Pt₇Sc₁₆Ge₈ (P1, triclinic), species: N2 O2; r2SCAN meta-GGA; energy given off on taking up N2 6.75 eV per molecule; mass that the first step takes up as N2 0.8 %; energy given off on taking up O2 11.69 eV per molecule; mass that the first step takes up as O2 0.9 %
PdHfLi (P4/nmm, tetragonal), species: N2 O2; r2SCAN meta-GGA; energy given off on taking up N2 7.75 eV per molecule; mass that the first step takes up as N2 0.8 %; energy given off on taking up O2 11.87 eV per molecule; mass that the first step takes up as O2 6.4 %